Computed values

formula & symmetry & system & method & remark & lowest thermodynamically stable charge state [e] \\
\hline
h-BN & P63/mmc, #194 & point defect Pt_i & hybrid DFT (HSE06) & a lower state may be missing; this method missed its lab check & -2 \\
4H-SiC & - & point defect Cu_C, 2a site, CN = 4 (Si), d_avg = 1.89 Å & r2SCAN with HSE06 band edges & a further charge may be stable; a charge may not be stable; this method missed its lab check & -2 \\
Si2ON2 & Cmc21, #36 & point defect Nb_Si & hybrid DFT (HSE06) & a charge may not be stable; the carriers may be the host's own; this method missed its lab check & -3 \\
ZnInGaO4 & R3m & Ir on In's site & r2SCAN with HSE06 band edges & - & 0.00 \\
B4C & Cm & interstitial Mo & DD-RSH-CAM & a lower state may be missing; a charge may not be stable; this method missed its lab check & -3 \\
CdI2-type HfS2 & - & point defect Cl_i & hybrid DFT (HSE06) & a lower state may be missing; this method missed its lab check & -1 \\
rock-salt MgO & - & point defect N_i & r2SCAN with HSE06 band edges & a lower state may be missing; the guest may have taken a host atom's site; a charge may not be stable; a further charge may be stable & -3 \\
diamond-cubic Ge & Fd-3m & interstitial Ta & r2SCAN with HSE06 band edges & a lower state may be missing; this method missed its lab check & 0.00 \\
zinc-blende AlSb & - & point defect Ti_Al & hybrid DFT (HSE06) & this method missed its lab check & -1 \\
wurtzite InN & P63mc, #186 & point defect Co_In & r2SCAN with HSE06 band edges & a further charge may be stable; this method missed its lab check & 0.00 \\
2H-WS2 & - & point defect Al_i & r2SCAN+rVV10 with HSE06 band edges & a lower state may be missing; a further charge may be stable & 0.00 \\
2H-WSe2 & P63/mmc & Sn on Se's site & DD-RSH-CAM & - & -2 \\
ZrSiO4 & I41/amd & Y on Zr's site & DD-RSH-CAM & a lower state may be missing; a further charge may be stable; this method missed its lab check & -1 \\
2H-AlN & - & point defect As_Al & DD-RSH-CAM & a charge may not be stable; a further charge may be stable & -4 \\
monoclinic HfO2 & P21/c & S on O's site, on the 4e site with 3 Hf + 1 O neighbours at a mean 2.19 Å & hybrid DFT (HSE06) & a further charge may be stable; a charge may not be stable & -2 \\
α-GeTe & R3m, #160 & point defect Cl_i & DD-RSH-CAM & a lower state may be missing; the guest may have taken a host atom's site; this method missed its lab check & -1 \\
Al7InN8 & Cm, #8 & point defect Ta_In, ordered alloy & DD-RSH-CAM & a charge may not be stable & -1 \\
alpha-quartz SiO2 & P3221, #154 & point defect Gd_Si & r2SCAN with HSE06 band edges & this method missed its lab check & -1 \\
beta-Ga2O3 & C2/m, #12 & point defect Co_i & DD-RSH-CAM & a lower state may be missing; a further charge may be stable; this method missed its lab check & 0.00 \\
rutile MgF2 & P42/mnm, #136 & point defect C_i & r2SCAN with HSE06 band edges & a lower state may be missing; the guest may have taken a host atom's site; a further charge may be stable & -3 \\
α-GeSe & Pnma, #62 & point defect Ni_i & hybrid DFT (HSE06) & a lower state may be missing; a further charge may be stable; this method missed its lab check & 0.00 \\
GaAl7N8 & Cm & Hf on Ga's site, an ordered alloy & DD-RSH-CAM & a lower state may be missing; a charge may not be stable; a further charge may be stable; this method missed its lab check & -1 \\
zinc-blende GaP & F-43m, #216 & point defect C_Ga & r2SCAN with HSE06 band edges & a charge may not be stable; this method missed its lab check & -2 \\
Al3YN4 & Cm, #8 & point defect Cu_Al, ordered-alloy cell, site 2a, N coordination number 4, mean interatomic distance to these N atoms 1.96 Å & r2SCAN with HSE06 band edges & this method missed its lab check & -2 \\